DFT results

formula, space group, system, theory, remark, result
orthorhombic BaSr3O4, "Cmmm, No. 65", "vanadium on the Sr site, site 2b at 0.5 0 0", r2SCAN with HSE06 band edges, -, full width at half maximum of the emission band at 300 K for electron capture at charge +3 0.78 eV
orthorhombic CsAsSe2, "Pbca, No. 61", "P_Se defect, site 8c at 0.02 0.63 0.72", r2SCAN+rVV10 with HSE06 band edges, further charges may be stable, full width at half maximum of the emission band at 300 K for electron capture at charge 0 0.37 eV
monoclinic Li2O2, "C2/m, No. 12", H_i defect, r2SCAN with HSE06 band edges, further charges may be stable, full width at half maximum of the emission band at 300 K for electron capture at charge 0 0.80 eV
monoclinic La2Ti2O7, -, "Zr_La defect, site 2a at 0.28 0.1 0.61", hybrid DFT (HSE06), -, emission FWHM at 300 K for hole capture in charge state 0 0.71 eV
monoclinic OsSbSe, "P21/c, No. 14", Vac_Se defect, r2SCAN with HSE06 band edges, further charges may be stable, emission FWHM at 300 K for hole capture in charge state -2 0.19 eV
cubic RbPaS3, "Pm-3m, No. 221", P_S defect, r2SCAN+rVV10 with HSE06 band edges, -, full width at half maximum of the emission band at 300 K for electron capture at charge 0 0.35 eV
gamma-Y2Si2O7, -, Al_Si defect, r2SCAN with HSE06 band edges, further charges may be stable, full width at half maximum of the emission band at 300 K for electron capture at charge 0 0.67 eV
orthorhombic Sr2SnO4, "Cmce, No. 64", "Vac_O defect, site 8f at 0 0.16 0.05", r2SCAN with HSE06 band edges, further charges may be stable, emission FWHM at 300 K for hole capture in charge state 0 0.69 eV